DFT results

HoVO$_{3}$ (P2$_{1}$/c) was studied in r2SCAN+U shifted to the HSE06 gap, where its refractive index at 589 nm (along b) equals 2.17, its refractive index at 589 nm (at 4° from c) equals 2.18 and its refractive index at 589 nm (nearly perpendicular to the bc plane) equals 2.33.
Within r2SCAN shifted to the HSE06 gap, Sr$_{2}$Ag(BO$_{3}$)$_{2}$ (C2/m) is found to have a refractive index at 589 nm of 4.87.
Within r2SCAN+rVV10 shifted to the HSE06 gap, C$_{31}$H$_{16}$BF$_{13}$N$_{2}$ (P1) is found to have a refractive index at 589 nm of 2.98.
Sr$_{2}$AgF$_{6}$ (P-1) was studied in r2SCAN shifted to the HSE06 gap, where its refractive index at 589 nm (at 54° from c) equals 1.61 and its refractive index at 589 nm (at 43° from c) equals 1.67.